First-principles data

Ba2CaCu2ZnO6 [P4/mmm] by SevenNet-l3i5 (machine-learned potential) => mean atomic volume 16.0 Å³/atom
Ag2CuAu3I8 [C2] by HSE06 => calculated band gap 0.00 eV
Ti3GaC [P4/mbm] by PBEsol => electronic density of states near the Fermi level (within about 0.2 eV) 0.603 states/eV per atom
W5S7Se3 [Cm], free-standing 2D crystal, 2 layers by rVV10 (remark: doubtful) => electron affinity (EA) 3.86 eV
RbSbTe2 [R3m] by PBEsol => mean atomic volume 36.4 Å³/atom
In3Ga2Sn2 [C2/m], (100) surface, 10.2 Å film by MS0 (remark: doubtful: it includes the strain energy of another functional's geometry) => γ_surf 0.50 J m⁻²
H2Cd2O3 [P-3m1], free-standing 2D crystal, 1 layer by HISS => calculated band gap 3.28 eV
Sc4AuGa3 [P4/mmm], (110) surface, 11.8 Å film by r2SCAN => electronic density of states near the Fermi level (within about 0.2 eV) 0.704 states/eV per atom
SiTe2 [C2/c] by r2SCAN+D3(BJ) => mean atomic volume 34.7 Å³/atom
Nb8As3P5 [Cmm2], neutral Nb monovacancy (V_Nb) (site 3 of 5), 32-atom cell by HSE06 => electronic density of states near the Fermi level (within about 0.4 eV) 0.302 states/eV per atom
(10-11) Ta6V7 surface [R-3m], 8.5 Å film by PBEsol => electronic density of states near the Fermi level (within about 0.2 eV) 1.277 states/eV per atom
ZrAu2 [I4/mmm], (100) surface, 5.3 Å film by HISS => calculated band gap 0.00 eV